r²SCAN gives trigonal C2Sb2Sc3Zr [P3m1, trigonal] a maximum ρλ over the transport axes of 33.6 ×10⁻¹⁶ Ω m².
r²SCAN predicts that monoclinic CrHfMn [Pm, monoclinic] has a maximum ρλ over the transport axes of 36.9 ×10⁻¹⁶ Ω m² and a spin polarization of the current of 21 %.
r²SCAN gives monoclinic CoInSe3Ta [P21/m, monoclinic] a maximum ρλ over the transport axes of 275 ×10⁻¹⁶ Ω m² and a spin polarization of the current of 7 %.
r²SCAN gives orthorhombic CoCuNiSe4 [Imma, orthorhombic] a maximum ρλ over the transport axes of 33.4 ×10⁻¹⁶ Ω m² and a spin polarization of the current of 45 %.